Simulation summary

Within ωB97M-V//ωB97X-D3(BJ), the gas-phase electron–MnOBr$_{2}$ collision process yielding the MnBr$_{2}$⁺ fragment ion, a neutral O atom and 2 free electrons (remark: not checked against measurements; unsure, as CCSD(T) disagrees; spin-contaminated) is found to have a reaction threshold energy from thermochemistry at 0 K of 12.40 eV.

the dissociative attachment of a free electron to TaOCl$_{3}$ (gas phase, products TaCl$_{3}$⁻ and O) was studied in B2GP-PLYP-D3(BJ)//ωB97X-D3(BJ) (remark: not checked against measurements; a ground state's spin is unsure), where its reaction threshold energy from thermochemistry at 0 K equals 7.08 eV.

Within ωB97M-V//ωB97X-D3(BJ), the gas-phase dissociative ionization e⁻ + SnCl3(OCH2CF3) → SnCl2(OCH2CF3) + Cl⁺ + 2 e⁻ (remark: not checked against measurements) is found to have a reaction threshold energy from thermochemistry at 0 K of 16.53 eV.

the gas-phase dissociative electron attachment e⁻ + SiHMe3 → SiHMe2⁻ + CH3 was studied in r2SCAN-D4//ωB97X-D3(BJ) (remark: not checked against measurements), where its reaction threshold energy from thermochemistry at 0 K equals 2.79 eV.

the gas-phase dissociative electron attachment e⁻ + CF2BrCF2Br → CF2BrCF2 + Br⁻ (parent molecule: 1,2-dibromotetrafluoroethane) was studied in r2SCAN-D4//ωB97X-D3(BJ) (remark: not checked against measurements), where its reaction threshold energy from thermochemistry at 0 K equals -0.58 eV.

Within B2GP-PLYP-D3(BJ)//ωB97X-D3(BJ), the gas-phase ion-pair formation e⁻ + C2H2 → CH⁺ + CH⁻ + e⁻ (parent molecule: acetylene) (remark: not checked against measurements) is found to have a reaction threshold energy from thermochemistry at 0 K of 19.46 eV.

the gas-phase dissociative ionization e⁻ + BBr3(SMe2) → BBr2(SMe2)⁺ + Br + 2 e⁻ was studied in CCSD(T)//ωB97X-D3(BJ) (remark: not checked against measurements), where its reaction threshold energy from thermochemistry at 0 K equals 9.59 eV.

the formation of the Mg(NH$_{2}$)⁺/I⁻ ion pair in electron collisions with free MgI(NH$_{2}$) molecules was studied in B2GP-PLYP-D3(BJ)//ωB97X-D3(BJ) (remark: not checked against measurements), where its reaction threshold energy from thermochemistry at 0 K equals 7.70 eV.

the gas-phase dissociative ionization e⁻ + CuCl(OH2) → Cu(OH2) + Cl⁺ + 2 e⁻ was studied in PBE0-D3(BJ)//ωB97X-D3(BJ) (remark: not checked against measurements), where its reaction threshold energy from thermochemistry at 0 K equals 17.57 eV.

the gas-phase dissociative ionization e⁻ + HfF4(NHMe2) → HfF4⁺ + HNMe2 + 2 e⁻ was studied in ωB97M-V//ωB97X-D3(BJ) (remark: not checked against measurements), where its reaction threshold energy from thermochemistry at 0 K equals 15.25 eV.

the gas-phase dissociative electron attachment e⁻ + AsH2(NMe2) → AsH2 + NMe2⁻ was studied in r2SCAN-D4//ωB97X-D3(BJ) (remark: not checked against measurements), where its reaction threshold energy from thermochemistry at 0 K equals 1.62 eV.

the gas-phase dissociative ionization e⁻ + OsH3 → OsH2⁺ + H + 2 e⁻ was studied in B2GP-PLYP-D3(BJ)//ωB97X-D3(BJ) (remark: not checked against measurements), where its reaction threshold energy from thermochemistry at 0 K equals 11.26 eV.

the gas-phase dissociative electron attachment e⁻ + FeCp → Fe + Cp⁻ was studied in r2SCAN-D4//ωB97X-D3(BJ) (remark: not checked against measurements; a ground state's spin is unsure), where its reaction threshold energy from thermochemistry at 0 K equals 1.21 eV.

dissociative electron ionisation of isolated Pt(PF$_{3}$) (products: Pt⁺, PF$_{3}$, 2 e⁻) was studied in r2SCAN-D4//ωB97X-D3(BJ) (remark: not checked against measurements; includes a large, rough spin-orbit shift), where its reaction threshold energy from thermochemistry at 0 K equals 12.42 eV.

Within PBE0-D3(BJ)//ωB97X-D3(BJ), electron-attachment-induced OH loss from gas-phase WO$_{2}$(OH) giving WO$_{2}$⁻ (remark: not checked against measurements) is found to have a reaction threshold energy from thermochemistry at 0 K of 3.18 eV.

Within ωB97M-V//ωB97X-D3(BJ), the gas-phase dissociative ionization e⁻ + ZrCl2(NMe2)2 → ZrCl2(NMe2) + NMe2⁺ + 2 e⁻ (remark: not checked against measurements; a ground state's spin is unsure; the ion is taken intact, though it has a lower isomer) is found to have a reaction threshold energy from thermochemistry at 0 K of 12.60 eV.